First-principles data

## bare Mo(110) versus amorphous Si3N4 with 4.3 NH2 and 4.3 NH per nm², initial uptake of dicarbonyl(methylcyclopentadienyl)(nitrosyl)molybdenum after the inhibitor acetylacetone (enol) (100 Pa; a layer with a one-molecule gap in each cell wherever it stays), precursor at 10 Pa
transition-state theory on optB88-vdW//r2SCAN+rVV10 (no better than guessing on published processes) results
remark: r2SCAN+rVV10 missed its lab check on sticking probabilities; first steps on ideal surfaces, not a film's selectivity; one patch of a glass that a learned potential made; the slab has a lower form; this approach missed its lab check on selectivity; uptake on Mo(110) may be too high
log10 of the uptake rate on Mo(110) over that on Si3N4 (150 °C): 13.7
log10 of the uptake rate on Mo(110) over that on Si3N4 (250 °C): 12.0
log10 of the uptake rate on Mo(110) over that on Si3N4 (350 °C): 10.9